Computed values

compound  symmetry  theory  magnetic moment [μB/atom]
Mg3N2  Ia-3  r2SCANh  0.00